Computed values

## monoclinic hafnia (P2<sub>1</sub>/c, No. 14), interstitial rhodium, charge +1, atom: Hf with 7 O at 2.08 to 2.24 Å and 1 Rh at 2.51 Å, 2.5 Å from the defect
HSE06 ΔSCF on r2SCAN geometries results
remark: such values missed their lab check, which had only other elements; the frozen core may make Hf's shifts 10 to 20% too large
ΔBE(Hf 4f) vs. defect-free bulk: 0.00 eV

## zircon-type hafnium silicate, complex of a vacant silicon site and interstitial hydrogen, charge -3, atom: Hf with 8 O at 2.01 to 2.59 Å, 2.7 Å from the defect
r2SCAN ΔSCF results
remark: such values missed their lab check, which had only other elements; the frozen core may make Hf's shifts 10 to 20% too large
ΔBE(Hf 4f) vs. defect-free bulk: -1.70 eV
initial-state component of the hafnium 4f XPS chemical shift, referenced to the defect-free host: -1.70 eV
screening contribution to the Hf 4f binding-energy shift with respect to the pristine crystal: 0.00 eV